α-cadmium orthotellurate; PBEsol (remark: doubtful); reciprocal of the direction-averaged inverse hole effective mass: 1.634 m_e